Calculated properties

Ge3S2Se4 (P3m1) was studied in LDA, where its density of states within about 0.2 eV of the Fermi level equals 0.237 states/eV per atom.